r²SCAN+rVV10 predicts that the reaction Si-O + HCl → Si-Cl + H-O of one molecule with one Si-O bond in amorphous Si44O66 cell representing SiOₓ at x = 1.5 (at one 1.66 Å bond picked for a low transition state, with the attacked Si bonded to 2 O and 2 Si, and the leaving O to 2 Si at an angle of 145° to the bond, before the molecule comes) (remark: the glass is a bond-switching model) has a QTAIM charge of the attacked Si center of 1.66 e and a net Bader charge on the departing O of -1.64 e. r²SCAN ΔSCF on r²SCAN+rVV10 geometries predicts that a C atom (bonded to H and 2 C; 3.2 Å above the adsorbate-free surface's top heavy atom) of intact adsorbed pyridine on hydroxylated α-Al2O3(1-102) surface with 4.1 terminal and 4.1 bridging OH groups per nm² (surface concentration Γ = 0.82 nm⁻²) has a C 1s BE (vs. E_vac of the adsorbate-free surface, one-point calibration to experiment) of 290.61 eV.